## BaAg2CuF8 (space group I-4, #82), neutral Ag vacancy defect (Vac_Ag) (4-fold site), 24 atoms per supercell
DFT-r2SCAN results
mean outward shift of the defect site's first shell of neighbours: 0.074 Å
largest shift of a host atom: 0.565 Å

## Li2CaHfF8 (space group I-4), neutral H interstitial, 24-atom cell, from the pure elements
MS1 results
remark: doubtful: it includes the strain energy of another functional's geometry
formation energy: 2.83 eV

## CuAg3Pb2Te6 (space group P1)
DFT-HSE06 results
remark: doubtful: it includes the strain energy of another functional's geometry
energy of mixing from Cu2PbTe3 and Ag2PbTe3 in the Imm2 structure: 0.103 meV/atom

## Cu2HgSnS3Te (space group Cm, #8), Se at the S position (Se_S) (site 2 of 2), on 1 of 12 sublattice sites
BEEF-vdW results
density of states within about 0.4 eV of the Fermi level: 0.144 states/eV per atom

## Ti4NbGa3 (101) (space group I4/mcm, #140), film 9.0 angstroms in thickness
DFT-HSE06 results
magnetic moment: 0.49 μB/atom

## Ca3Au2Zn9 (space group C2/m)
DFT-PBEsol results
density of states within about 0.4 eV of the Fermi level: 0.390 states/eV per atom

## α-PbCl2-type manganese(II) fluoride, neutral Mn vacancy defect (Vac_Mn), 24 atoms per supercell
DFT-HSE06 results
remark: not the ground state
calculated gap between filled and empty levels: 1.754 eV
net spin moment of the cell: 33 μB
largest spin moment on one atom: 4.665 μB

## hexagonal-diamond Ge (space group P63/mmc), Fe substituting for Ge, 1 in 48
vdW-DF-cx results
remark: doubtful: it includes the strain energy of another functional's geometry
substitution energy: 2.00 eV

## stannite-type copper cadmium tin sulfide
B3LYP results
calculated gap between filled and empty levels: 1.271 eV

## Rb2CuAuBr6 (space group I4/mmm)
DFT-r2SCAN results
formation energy: -1.15 eV/atom

## zincblende magnesium selenide, Si at the Mg position (Si_Mg), doped with 12.5% silicon
DD-r2SCANH results
calculated widest gap near the Fermi level: 2.078 eV
calculated gap between filled and empty levels: 2.078 eV
measured: undoped MgSe (zinc blende, F-43m): band gap 4.05 eV (300 K)

## Ru4RhAl5 (space group P4/m, #83)
SevenNet-l3i5 (machine-learned potential) results
formation energy: -0.80 eV/atom

## Mg3La4Sc (110) (space group P4/mmm, #123), film 8.2 angstroms in thickness
DFT-PBEsol results
remark: doubtful: the cells may differ in a second way, such as a distortion that only some of them made, so their differences needn't come from the stated change
work function: 3.24 eV

## Na2ThF6 (space group P-31m, #162)
HSE12+SOC results
calculated smallest direct gap: 9.285 eV

## In5GaP2As4 (space group P3m1, #156), neutral As-on-P antisite defect (As_P) (next to 4 In), 36-atom simulation cell, with respect to the elemental phases
DFT-HSE06 results
remark: doubtful: it includes the strain energy of another functional's geometry
formation energy: -0.05 eV

## T′-phase lanthanum cuprate, H at the O position (H_O) (6-fold site), on 1 of 20 sublattice sites
DFT-r2SCAN results
substitution energy: 2.36 eV

## Nb2S (space group C2/m, #12), N at the S position (N_S) (site 1 of 2), on 1 of 12 sublattice sites
r2SCAN+SOC results
density of states within about 0.4 eV of the Fermi level: 0.535 states/eV per atom

## Al3N2P (space group I-4m2, #119), neutral Al vacancy defect (Vac_Al) (next to 4 N), 54 atoms per supercell
r2SCAN+D4 results
calculated widest gap near the Fermi level: 0.720 eV
calculated gap between filled and empty levels: 0.000 eV

## CaZnIn4 (110) (space group Cmcm, #63), film 13.0 angstroms in thickness
DFT-HSE06 results
remark: doubtful
density of states within about 0.2 eV of the Fermi level: 0.327 states/eV per atom

## VNbO4 (001) (space group C2/m, #12), film 12.5 angstroms in thickness
HISS results
magnetic moment: 0.33 μB/atom

## MgNi2Al (space group P4/mmm, #123)
MACE-MPA-0 (machine-learned potential) results
formation energy: -0.43 eV/atom

## CaCrO3, (001) film, about 8 Å thick, with Se for the outermost O
DFT-PBEsol results
magnetic moment: 0.53 μB/atom

## ordered Ga0.5Al0.5Te (space group P-6m2, #187), Zn at the Ga position (Zn_Ga), on 1 of 8 sublattice sites
MACE-MPA-0+D3(BJ) (machine-learned potential) results
substitution energy: 0.20 eV

## Hf3S4Se2 (space group P31m, #157), nanosheet, 4-layer stack
LDA (VWN) results
calculated smallest direct gap: 1.363 eV